According to r2SCAN+rVV10//rev-vdW-DF2, the conversion of adsorbed CHCHCCHCHCHO and adsorbed oxygen into adsorbed CHCHCCHCHCO and adsorbed OH on Rh(100) (remark: the same calculation in rev-vdW-DF2 missed its lab check) has a ΔE‡ from the separately adsorbed reactants of 1.30 eV.
According to RPBE//rev-vdW-DF2, the conversion of adsorbed CH2CH2CO and adsorbed oxygen into adsorbed CHCH2CO and adsorbed OH on Ir(100) has a ΔE‡ from the separately adsorbed reactants of 1.17 eV.
At the RPBE//rev-vdW-DF2 level, MoF5* + H* → MoF4* + HF* on Mo(110) (10.7 H/nm² precoverage) (cell cross-section 1.12 nm^2) (remark: an adsorbed state may be short-lived; only an estimate, as no saddle converged) shows a ΔE‡ from the separately adsorbed reactants of 1.67 eV.
At the r2SCAN+rVV10//rev-vdW-DF2 level, the reaction Ru(hfac)* + H* → Ru* + Hhfac* on Ru(0001) (Hhfac: hexafluoroacetylacetone (enol), hfac: hexafluoroacetylacetonate) (remark: the same calculation in rev-vdW-DF2 missed its lab check; the barrier may be far too high, as the path may not begin at the reactant's lowest pose; an earlier saddle may be higher) shows a ΔE‡ from the separately adsorbed reactants of 1.63 eV.
At the RPBE//rev-vdW-DF2 level, RuH2* + H* → RuH* + H2* on RuAl(110) (Al/Ru termination) (remark: probably too high; only an estimate, as no saddle converged) shows a ΔE‡ from the separately adsorbed reactants of 1.23 eV.